Simulation summary

## Rb2KBi2 in C2/c
r2SCAN+rVV10 results
Bi 6p orbital occupancy per atom: 4.1
occupied Bi 6p band center relative to the Fermi level: -1.35 eV

## Rh$_6$CuGa$_5$ in Cmmm
DFT-r2SCAN results
400–700 nm absorption cross section per volume of a sphere in water in the small-particle limit: 15 μm²/μm³
700–1350 nm absorption cross section per volume of a sphere in water in the small-particle limit: 6.0 μm²/μm³

## Li$_4$VI$_6$F in Cm
r2SCAN+U+rVV10 results
CBM effective mass: 15.00 m0

## CsRb2Pb2F7 in C2/m
DFT-r2SCAN results
Cs 5p orbital occupancy per atom: 5.9
DOS-weighted average of E − E$_{VBM}$ over occupied Cs 5p states: -7.55 eV
Rb 4p orbital occupancy per atom: 6.0
DOS-weighted average of E − E$_{VBM}$ over occupied Rb 4p states: -10.00 eV
Pb 6s orbital occupancy per atom: 1.8
DOS-weighted average of E − E$_{VBM}$ over occupied Pb 6s states: -5.34 eV

## Ca(OH)Cl (calcium hydroxychloride) in P3m1
r2SCAN+rVV10 results
hole effective mass in the ab plane: 1.5 m0
hole effective mass along the c axis: 3.8 m0

## NaLiPuCl5 in C2/c
r2SCAN+rVV10 results
magnetic polarization J: 0.27 T

## SrZnV(PO$_4$)$_2$ in P$\bar{1}$
r2SCAN+U results
electron m* at 12° relative to the a axis: 0.45 m0
electron effective mass at 14° from the normal to the ac plane: 0.53 m0
effective mass m$_n$* for electrons 17° away from the c axis: 0.65 m0

## C12H8Cl2CuN4 in P21/c
r2SCAN+rVV10 shifted to the HSE06 gap results
direct absorption edge (α = 1 μm⁻¹): 3.45 eV
calculated energy difference ΔE (absorption onset minus band gap): 0.04 eV
direct absorption edge (α = 10 μm⁻¹): 5.15 eV
α$_{direct}$ at λ = 589 nm: 0.00 per μm
ideal solar cell efficiency for a 0.5 μm thick absorber with direct absorption only: 0.9 %

## phenakite-type lithium selenate
DFT-r2SCAN results
CBM effective mass: 0.75 m0

## MgZr(SO$_4$)$_3$ in R3c
DFT-r2SCAN results
m$_e$* in the ab plane: 5.0 m0
electron effective mass along c: 4.3 m0

## K2Mo3As3 in P-6m2
r2SCAN+rVV10 results
real part of the dielectric function at 633 nm: 17
dielectric loss factor ε″ at 633 nm wavelength: 8.9

## Ni$_2$RhPd in I4/mmm
DFT-r2SCAN results
magnetization M: 0.77 Bohr magnetons per atom

## C$_{14}$H$_{11}$N$_3$O$_2$S in P$\bar{1}$
r2SCAN+rVV10 results
V/N: 10.1 Å³ per atom

## C$_{18}$H$_{32}$Cl$_2$N$_{12}$O$_4$Zn in P$\bar{1}$
r2SCAN+rVV10 results
electron effective mass at 11° from the normal to the bc plane: 1.4 m0
electron effective mass at 10° from the b axis: 2.0 m0
electron effective mass along a direction 2° from the reciprocal axis c*: 14 m0

## YAl$_2$N$_3$ in Cmc2$_1$
DFT-r2SCAN results
CBM effective mass: 0.63 m0

## Mg$_7$Ga in I4/mmm
DFT-r2SCAN results
second-order elastic constant C$_{11}$: 64.3 GPa
second-order elastic constant C$_{12}$: 35.3 GPa
second-order elastic constant C$_{13}$: 28.7 GPa
second-order elastic constant C$_{33}$: 68.4 GPa
second-order elastic constant C$_{44}$: 28.5 GPa
second-order elastic constant C$_{66}$: 30.5 GPa

## LiMoS$_2$ in P$\bar{1}$
DFT-r2SCAN results
second-order elastic constant C$_{45}$: 0.3 GPa
second-order elastic constant C$_{46}$: -5.6 GPa
second-order elastic constant C$_{56}$: -0.9 GPa

## VMo$_2$B$_2$ in P4/mbm
DFT-r2SCAN results
unscreened plasma frequency: 4.47 eV
RMS Fermi velocity: 4.06 ×10⁵ m/s
resistivity–mean free path product (ρλ): 11.4 ×10⁻¹⁶ Ω m²
plasma frequency along the direction where it is lowest: 3.39 eV
ħω_p (max): 4.92 eV
ρ$_{0λ}$ along the best axis: 9.88 ×10⁻¹⁶ Ω m²

## BaAuF$_6$ in C2/m
DFT-r2SCAN results
shortest Au–F bond length: 1.92 Å
shortest Ba–F bond length: 2.60 Å

## Cs2PaTe3O12 in R-3m
DFT-r2SCAN results
average partial charge on cesium by Bader partitioning: 0.91 e
average partial charge on protactinium by Bader partitioning: 3.00 e
average partial charge on tellurium by Bader partitioning: 3.32 e
average partial charge on oxygen by Bader partitioning: -1.23 e

## Cu12Au3Ga in P4/mmm
DFT-r2SCAN results
calculated band-gap energy: 0.00 eV

## AgInSe2 in R3m
r2SCAN+rVV10 results
occupied Se 4p band center relative to the Fermi level: -3.62 eV

## Mg$_6$Ga$_5$ in C2/m
DFT-r2SCAN results
Ga 4s orbital occupancy per atom: 1.4
occupied Ga 4s band center relative to the Fermi level: -5.96 eV
Ga 4p orbital occupancy per atom: 2.8
occupied Ga 4p band center relative to the Fermi level: -3.06 eV

## SmMn$_2$Ge$_2$ in I4/mmm
DFT-r2SCAN results
V$_{zz}$ at the Mn nucleus: 0.14 ×10²¹ V/m²
manganese electric field gradient (EFG) asymmetry parameter: 0.26
Mn NQCC (absolute value): 1.12 MHz
highest ν$_{NQR}$(Mn): 0.331 MHz
V$_{zz}$ at the Ge nucleus: 10.0 ×10²¹ V/m²
germanium electric field gradient (EFG) asymmetry parameter: 0.00

## K$_4$Br$_3$Cl in Pm$\bar{3}$m
r2SCAN+rVV10 results
shortest K–Br bond length: 3.24 Å
shortest K–Cl bond length: 3.24 Å

## ZnCoSi2O6 in Pbca
DFT-HSE06 results
calculated smallest direct band-gap energy E$_g$,dir: 4.98 eV

## Ca3Y3N5 in P-1
DFT-r2SCAN results
V/N: 16.9 Å³ per atom

## Nd$_4$O$_4$Se$_3$ in Amm2
DFT-r2SCAN results
average Bader volume of Nd: 17.8 Å3
average Bader volume of O: 14.4 Å3
average Bader volume of Se: 30.8 Å3

## Ca6Pd5Au in Immm
DFT-r2SCAN results
ρλ product along the least favorable axis: 22.2 ×10⁻¹⁶ Ω m²

## NaCeOsH$_6$ in F$\bar{4}$3m
DFT-r2SCAN results
V$_{zz}$ at the Na nucleus: 0.00 ×10²¹ V/m²
V$_{zz}$ at the Ce nucleus: 0.00 ×10²¹ V/m²
V$_{zz}$ at the Os nucleus: 0.00 ×10²¹ V/m²
V$_{zz}$ at the H nucleus: 1.01 ×10²¹ V/m²
hydrogen electric field gradient (EFG) asymmetry parameter: 0.27
H NQCC (absolute value): 0.070 MHz

## Tl$_9$ThTe$_6$ in I4/m
r2SCAN+rVV10 results
average partial charge on thallium by Bader partitioning: 0.36 e
average partial charge on thorium by Bader partitioning: 1.96 e
average partial charge on tellurium by Bader partitioning: -0.86 e

## Sc$_2$Zn$_2$In in P4/mbm
DFT-r2SCAN results
average partial charge on scandium by Bader partitioning: 1.47 e
average partial charge on zinc by Bader partitioning: -1.13 e
average partial charge on indium by Bader partitioning: -0.69 e